First-principles data

O interstitial defect in a low-density amorphous InGaZnO4 network (5.53 g cm⁻³), at a site where it rests at charge 0 as a peroxide ion, with O bonded to Zn at 2.00 Å, In at 2.12 Å, Zn at 2.35 Å, In at 2.64 Å, and O bonded to In at 2.09 Å by HISS (remark: a learned potential made the glass; not checked against measurements, and a related check on crystals missed; one site in one model) -> (-2/0) charge transition level below the CBM 2.03 eV, (-2/0) charge transition level above the VBM 1.39 eV